DFT results

1. fragmentation of adsorbed CH3CCH2N(CH3)CH3 into N(CH3)2 and CH3CCH2 adspecies on Al-terminated Ni2Al3(10-11): rev-vdW-DF2 breaking C-N bond distance at the TS 2.43 angstrom, magnitude of the TS imaginary frequency with the slab atoms held fixed 101 cm^-1, transition-state net Bader charge of the adsorbate -1.66 e, ZPE difference between transition state and initial state -0.15 eV